Simulation summary

According to a mean-field microkinetic model on optB88-vdW//rev-vdW-DF2 (worse than guessing on published processes), thermal atomic layer deposition of W on W(110) using W(C₆H₆)₂, O₂ and NH₃, pulsed in that order (doses: 10 Pa for 2 s then 100 Pa for 10 s then 100 Pa for 10 s, with 5 s purges) (remark: this model missed its lab check; the model has no sink for the precursor's carbon, so any that stays limits growth; saturation is unsure, as dense layers rebuild the surface; self-limited growth) has a net areal density of W atoms added per cycle at 400 °C of 2.7 atoms/nm².